alpha-MoB | r²SCAN (remark: not checked against measurements) | Mo s contribution to the projected density of states at the Fermi level: 1 % | Mo p contribution to the projected density of states at the Fermi level: 1 % | Mo-d fraction of the projected DOS at the Fermi energy: 86 % | B s contribution to the projected density of states at the Fermi level: 1 % | B p contribution to the projected density of states at the Fermi level: 12 %